[DFT-PBEsol] stannite Cu2S4SiZn (space group I-42m, #121): mean electron effective mass = 0.20 electron masses
[PBEsol+D3(BJ)+U] Hg2MgSe5Zn2 (space group Imm2, #44): mean electron effective mass = 0.05 electron masses